| Compound | Symmetry | Theory | Remark | Highest phonon wavenumber at q = 0 (without LO–TO splitting) [cm⁻¹] |
|---|---|---|---|---|
| RhRu intermetallic | Pm-3m, #221 | HSE | doubtful; without LO-TO splitting | 132 |